Simulation summary

At the rev-vdW-DF2 level, Ti(CH3)(NH3)Cl3 adsorbed on TiN(100) exposing both N and Ti atoms shows a net Bader charge on the adsorbate of -0.80 e, a work function change on adsorption (one adsorbate per 1.07 nm²) of -0.02 eV and a highest harmonic wavenumber of the adsorbate of 3470 cm-1.